GGA-PBEsol predicts that CdZnS2 (cadmium zinc sulfide) (P3m1) has an orientationally averaged effective hole mass (harmonic average) of 0.464 m₀.